Computed values

| Crystal | Space group | Case | experiment | Functional | Remark | Result |
|---|---|---|---|---|---|---|
| Y2GaSi | Pm | - | - | HSE06 | - | calculated E_g 0.00 eV |
| BaScGaTe4 | P-42m, No. 111 | - | - | PBEsol | - | frequency of the lowest Γ-point optical mode (negative values denote imaginary frequencies) 25.13 cm^-1; ε_∞ (isotropic average) 8.203; directionally averaged long-wavelength refractive index 2.864; Δn (n_e − n_o) 0.320 |
| barium | Im-3m, No. 229 | (001) in-plane biaxial strain of +1.5% | unstrained Ba (bcc, Im-3m): band gap = 0 eV (a metal, no gap) | HSE06 | - | calculated E_g 0.00 eV |
| LiCaZnF6 | P312, No. 149 | in the LiSrZnF6 lattice | - | vdW-DF-cx | doubtful: a missing or small moment may come from starting with too little spin, or none | electronic DOS in a window of about ±0.2 eV centered on the Fermi energy 1.173 states/eV per atom |
| Lu3InGaN5 | Imm2, No. 44 | - | - | r2SCAN | - | ΔH_f -1.21 eV/atom |
| CdPb2S3 | Immm | - | - | MACE-MPA-0 (machine-learned potential) | - | ΔH_f -0.51 eV/atom |
| Sc2Co5IrB4 | Cmmm, No. 65 | - | - | PBEsol | doubtful: the cell and its end members may not have kept one structure | ΔE_mix vs. P6/mmm ScIr3B2 and P6/mmm ScCo3B2 -0.226 meV atom⁻¹ |
| Al2BP3 | Imm2, No. 44 | (001) in-plane biaxial strain of +1.5% | - | LDA | - | atomic volume 17.2 Å³/atom |
| Y2Ni2Si | Immm, No. 71 | - | - | PBEsol | - | ΔH_f -0.69 eV/atom |
| Ti2Bi | I4/mmm, No. 139 | (100) in-plane biaxial strain of +3% | - | HISS | - | atomic volume 19.9 Å³/atom |
| CaNi2Si2N | I4/mmm, No. 139 | - | - | r2SCAN | - | mass per unit volume 4.626 g/cc; average nearest-neighbor distance 2.045 Å; lattice parameter along the a axis 3.681 Å; c 12.06 Å; average distance from the Ni site to its 4 nearest neighbors 2.250 Å |
| MgHg5Se4Te2 | P31m, No. 157 | - | - | PET-OMat-S+D3(BJ) (machine-learned potential) | - | Hill-averaged shear modulus G_H 11.58 GPa; E_Hill 31.95 GPa; elastic tensor component C11 60.09 GPa; elastic tensor component C12 40.27 GPa; elastic tensor component C13 29.87 GPa; elastic tensor component C33 76.18 GPa |
| InGa2N2As | Imm2 | -1.5% biaxial strain in the (001) plane | - | MACE-MPA-0 (machine-learned potential) | doubtful: it relaxed to a cell whose proportions differ from the given one's by over 8%; without LO-TO splitting | highest phonon wavenumber at q = 0 (without LO–TO splitting) 457 cm^-1 |
| Mg2CdZn2Se5 | R3m | +1.5% biaxial strain in the (0001) plane, other dimensions held | - | r2SCAN | - | average nearest-neighbor distance 2.536 Å; shortest bond length from Se to its first coordination sphere 2.463 Å; maximum first-shell Se–neighbour separation r_max 2.662 Å |
| NbRh2Pt | P4/mmm, No. 123 | - | - | PBEsol | - | direction-averaged ρλ 9.968 10⁻¹⁶ Ω m²; in-plane ρ_0 × λ (⊥ c) 9.498 10⁻¹⁶ Ω m²; product of resistivity and electron mean free path along the c direction 11.06 10⁻¹⁶ Ω m²; Voigt-Reuss-Hill Poisson ratio ν_VRH 0.272; aggregate compressional wave velocity V_P 5.900 km s⁻¹; v_t (polycrystal) 3.301 km s⁻¹ |
| Y2S3 | C2/m | - | Y2S3 (P21/m): formation enthalpy = -1180 kJ/mol (298 K) | r2SCAN+D3(BJ) | doubtful: it includes the strain energy of another functional's geometry | ΔH_f -2.49 eV/atom |
| MgRhAgGa | F-43m, No. 216 | - | - | r2SCAN+SOC | - | ΔH_f -0.35 eV/atom |
| In2Al2N3P | Cm, No. 8 | uniaxially strained by +1.5% along [001], zero transverse strain | - | PET-OMat-S+D3(BJ) (machine-learned potential) | without LO-TO splitting | highest phonon wavenumber at q = 0 (without LO–TO splitting) 668 cm^-1 |
| BiSO | I4/mmm, No. 139 | - | - | PBEsol | - | atomic volume 18.5 Å³/atom |
| YInGe2O7 | C2, No. 5 | +2% biaxial strain in (001), no Poisson relaxation | - | r2SCAN+rVV10+SOC | - | elastic strain energy 10.11 meV atom⁻¹; mean in-plane stress σ_∥ (positive = tensile) 5.884 GPa |
| VMo | Pm-3m, No. 221 | - | - | optB88-vdW | - | electronic DOS in a window of about ±0.2 eV centered on the Fermi energy 0.685 states/eV per atom; mean magnitude of the group velocity on the Fermi surface 6.749 10⁵ m/s |
| TiMnRhSn | F-43m | on the lattice of TiMnRhGe | - | MACE-MPA-0 (machine-learned potential) | - | frequency of the lowest Γ-point optical mode (negative values denote imaginary frequencies) 238.5 cm^-1 |
| Li4AgCl5 | R3m | +2% uniaxial strain along [1-100] | - | GW (G₀W₀@PBEsol) | - | calculated E_g 4.90 eV |
| ordered Zr0.5Ti0.5AgSi2 | P4mm, No. 99 | - | - | vdW-DF3-opt2 | - | atomic volume 16.1 Å³/atom |
| ScPt2Ni | P4/mmm, No. 123 | - | - | SCAN | - | total magnetic moment per atom 0.16 μB/atom |
| Ba2CdB2O6 | C2/m, No. 12 | - | - | N12 | - | ε_∞ (isotropic average) 3.418; directionally averaged long-wavelength refractive index 1.849 |
| double perovskite NaLa2TaO6 | - | - | - | PBEsol | - | ε_∞ (isotropic average) 4.563; directionally averaged long-wavelength refractive index 2.136 |
| Ca2SrI6 | P-62m, No. 189 | - | - | r2SCAN+SOC | - | atomic volume 36.8 Å³/atom |
| ScRhGe | P-62m | on the lattice of ScCuGe | - | WC | - | electronic DOS in a window of about ±0.2 eV centered on the Fermi energy 0.413 states/eV per atom |
| ordered CaIn1.5Ga0.5Te4 | Pm, No. 6 | - | - | evGW0@r2SCAN | - | calculated lowest direct bandgap 2.060 eV |
| Mn2PtSn | F-43m, No. 216 | - | - | optPBE-vdW | not the ground state | electronic DOS in a window of about ±0.2 eV centered on the Fermi energy 1.608 states/eV per atom; mean magnitude of the group velocity on the Fermi surface 1.981 10⁵ m/s; spin polarization around the Fermi energy -69.47 %; maximum local spin moment 3.437 Bohr magnetons |
| Li5PS | P4/mmm, No. 123 | - | - | PBEsol | - | K_0 44 GPa |